Relaxed structures from a DFT study of the reaction SiCl4* → SiCl3* + Cl* on Si-terminated CoSi2(111) precovered with 3.4 (Cp) per nm²

They can include metastable forms and reference structures, such as a clean host or a free molecule. Learned potentials proposed many of the starting structures, and made any amorphous part.

A slab (C25Co48H25Si96), relaxed in rev-vdW-DF2 with the first 72 atoms held:
194
Lattice="13.1029 0 0 -6.5515 11.3475 0 0 0 30" pbc="T T F"
Si 4.368 0 6
Si 10.919 0 6
Si 1.092 1.891 6
Si 7.643 1.891 6
Si -2.184 3.783 6
Si 4.368 3.783 6
Si 1.092 5.674 6
Si 7.643 5.674 6
Si -2.184 7.565 6
Si 4.368 7.565 6
Si -5.46 9.456 6
Si 1.092 9.456 6
Co 2.184 0 6.772
Co 8.735 0 6.772
Co -1.092 1.891 6.772
Co 5.46 1.891 6.772
Co 2.184 3.783 6.772
Co 8.735 3.783 6.772
Co -1.092 5.674 6.772
Co 5.459 5.674 6.772
Co -4.368 7.565 6.772
Co 2.184 7.565 6.772
Co -1.092 9.456 6.772
Co 5.459 9.456 6.772
Si 0 0 7.544
Si 6.551 0 7.544
Si 3.276 1.891 7.544
Si 9.827 1.891 7.544
Si 0 3.783 7.544
Si 6.551 3.783 7.544
Si -3.276 5.674 7.544
Si 3.276 5.674 7.544
Si 0 7.565 7.544
Si 6.551 7.565 7.544
Si -3.276 9.456 7.544
Si 3.276 9.456 7.544
Si 2.184 0 9.088
Si 8.735 0 9.088
Si -1.092 1.891 9.088
Si 5.46 1.891 9.088
Si 2.184 3.783 9.088
Si 8.735 3.783 9.088
Si -1.092 5.674 9.088
Si 5.459 5.674 9.088
Si -4.368 7.565 9.088
Si 2.184 7.565 9.088
Si -1.092 9.456 9.088
Si 5.459 9.456 9.088
Co 0 0 9.861
Co 6.551 0 9.861
Co 3.276 1.891 9.861
Co 9.827 1.891 9.861
Co 0 3.783 9.861
Co 6.551 3.783 9.861
Co -3.276 5.674 9.861
Co 3.276 5.674 9.861
Co 0 7.565 9.861
Co 6.551 7.565 9.861
Co -3.276 9.456 9.861
Co 3.276 9.456 9.861
Si 4.368 0 10.633
Si 10.919 0 10.633
Si 1.092 1.891 10.633
Si 7.643 1.891 10.633
Si -2.184 3.783 10.633
Si 4.368 3.783 10.633
Si 1.092 5.674 10.633
Si 7.643 5.674 10.633
Si -2.184 7.565 10.633
Si 4.368 7.565 10.633
Si -5.46 9.456 10.633
Si 1.092 9.456 10.633
Si 13.018 0.009 12.172
Si 3.32 1.884 12.18
Si 9.863 1.896 12.181
Si -0.089 3.782 12.169
Si 6.489 3.773 12.171
Si -3.222 5.643 12.172
Si 3.309 5.672 12.186
Si -0.071 7.557 12.165
Si 6.455 7.563 12.157
Si -3.225 9.463 12.159
Si 3.311 9.46 12.173
Si -0.054 11.344 12.18
Co 1.054 1.886 12.86
Co 7.623 1.887 12.899
Co 1.049 5.665 12.884
Co 7.61 5.665 12.878
Co 1.072 9.456 12.875
Co 7.597 9.476 12.854
Co 10.902 0.004 13.137
Co 4.364 3.779 13.148
Co -2.191 7.56 13.12
Co -2.188 11.327 13.119
Co 10.901 3.779 13.189
Co 4.345 7.571 13.15
Si 8.665 7.574 13.327
Si 2.132 0.002 13.5
Si 2.114 3.784 13.479
Si 8.668 3.781 13.543
Si 2.106 7.557 13.497
Si 2.129 11.342 13.532
Si -1.024 1.897 13.77
Si 5.532 1.877 13.752
Si -1.028 5.667 13.82
Si 5.531 5.685 13.769
Si -1.003 9.43 13.788
Si 5.528 9.464 13.77
Si 1.416 1.869 15.135
Si -5.133 9.44 15.145
Si 7.98 1.91 15.249
Si 1.322 5.662 15.204
Si 7.943 5.694 15.217
Si 1.401 9.45 15.196
Si 11.349 0 15.445
Si 4.872 3.799 15.437
Co -3.881 7.565 15.39
Si -1.729 11.28 15.413
Si -1.769 3.777 15.518
Si -1.69 7.518 15.48
Si 4.793 7.615 15.459
Co 2.634 3.77 15.642
Co 9.135 0.002 15.721
Co 9.115 3.829 15.736
Co 2.56 7.546 15.665
Co -3.949 11.332 15.698
Co -0.657 1.884 16.054
Co 5.851 1.858 16.051
Co 5.854 5.732 16.084
Co -0.68 9.414 16.126
Co 5.901 9.456 16.077
Co -0.733 5.63 16.241
Si 3.58 1.881 16.467
Si 3.567 5.668 16.491
Si -3.026 9.383 16.633
Si -6.046 11.346 16.615
Si 0.484 11.298 16.635
Si 10.146 1.919 16.703
Si 0.582 3.728 16.663
Si -3.065 5.796 16.727
Si 7.232 7.602 16.67
Si 3.593 9.471 16.67
Si 7.033 3.784 16.764
Si 0.549 7.551 16.817
C -0.343 5.465 18.256
C 8.308 7.677 18.281
H 2.982 8.015 18.302
C -3.846 8.918 18.377
C 0.568 4.258 18.504
C 9.282 6.471 18.49
C 0.473 6.707 18.637
C 3.384 9.013 18.563
C 10.066 1.79 18.659
C 6.893 3.668 18.741
H -4.372 9.822 18.722
H 4.72 11.197 18.744
H 9.055 1.363 18.812
H -1.297 5.354 18.775
H 8.765 5.612 18.938
H 6.232 1.502 19.017
H 7.943 3.536 19.037
C 11.137 0.861 19.113
H 0.129 3.441 19.093
C 1.809 4.816 19.056
H 5.484 8.294 19.094
H 1.416 10.012 19.138
C 6.022 2.555 19.192
H 6.608 5.894 19.191
C 1.746 6.168 19.172
H 7.665 7.724 19.185
C 6.234 4.879 19.293
H -0.036 7.44 19.28
C -2.799 8.428 19.316
H 9.732 3.934 19.415
H 2.65 4.198 19.366
C -2.801 7.082 19.398
C 4.582 8.805 19.424
C 2.42 9.716 19.444
C 10.311 3.017 19.467
H 2.518 6.776 19.645
H -2.109 9.092 19.841
C 4.963 3.069 19.887
C 5.096 4.508 19.95
H -2.136 6.504 20.038
C 11.899 1.474 20.061
H 4.158 2.489 20.339
C 11.371 2.806 20.294
H 4.41 5.188 20.454
H -0.344 1.037 20.569
C 4.321 9.305 20.664
C 2.985 9.876 20.674
H -1.329 3.524 21.01
H 4.999 9.289 21.517
H 2.518 10.353 21.536
